First-principles data

According to r2SCAN+rVV10, FrTl2NbS4 (I-42m) has an effective mass of electrons in the (001) plane of 1.7 m_0 and an electron effective mass along c of 1.6 m_0.
According to r2SCAN+rVV10, Rb2MnSe2S (P-1) has an effective mass mn* for electrons 19° away from [101̄] of 5.4 m_0, an effective mass mn* for electrons 5° away from [101] of 9.1 m_0 and an effective mass of electrons (4° from the normal to the a–c plane) of 45 m_0.